Simulation summary

* monoclinic S3Se3SnW2 in Cm, monoclinic, biaxial ε_∥ = +1.6%, (001) plane: r²SCAN+D3(BJ) lowest ω_opt(Γ) (< 0 if imaginary) 47.04 cm-1
* tetragonal Al3As2InP2 in P-4m2, tetragonal, +1% uniaxial deformation along [110]: r2SCAN (remark: without LO-TO splitting) top zone-centre optical mode 425 cm-1
* AgInAt4 in I-4, +0.8% biaxial strain in the (001) plane: HSE06 theoretical band gap E_g 2.18 eV
* tetragonal HfO8Zr3 in I-42m, tetragonal: TASK theoretical band gap E_g 5.36 eV
* Mg2SnPb3As4 in Pm: HSE06 formation enthalpy -0.24 eV atom⁻¹
* orthorhombic La2Mg in Cmcm, orthorhombic, biaxial ε_∥ = -0.5%, (001) plane: SevenNet-l3i5 (machine-learned potential) volume 33.0 Å3/atom
* tetragonal AlGa2Ir3 in P4/mmm, tetragonal: r2SCAN (remark: without LO-TO splitting) top zone-centre optical mode 379 cm-1
* K2ScSbTe4 in P2/m: r2SCAN lattice parameter along the a axis 7.675 Å, length of lattice vector b 4.390 Å, unit cell dimension c 8.516 Å, density 4.573 g/cm3, average nearest-neighbor distance 3.125 Å, cell angle beta (conventional cell) 107.1 deg